Simulation summary

bare Ru(0001), bis(ethylcyclopentadienyl)ruthenium adsorbed on a full inhibitor layer of 1-octanethiol (bound by OctSH → C8H17S* + ½ H2; 5.7 per nm²), 1.57 nm² cell, gas at 10 Pa
functional: transition-state theory on optB88-vdW//r²SCAN+rVV10
remark: not checked against measurements; with estimated vibrations
common logarithm of the fraction of sites occupied by the intact molecule at equilibrium at 250 °C, disregarding reactions: -9.3

bare TiN(100) surface, tricarbonyl(trimethylenemethane)ruthenium adsorbed on a full inhibitor layer of 1,3-diisopropylimidazol-2-ylidene (bound by IiPr → C9H15N2* + ½ H2; 1.7 per nm²), less one molecule per cell,, 10 Pa gas pressure, 1.78 nm² cell
functional: transition-state theory on optB88-vdW//r²SCAN+rVV10
remark: not checked against measurements; with estimated vibrations
common logarithm of the fraction of sites occupied by the intact molecule at equilibrium at 250 °C, disregarding reactions: -2.4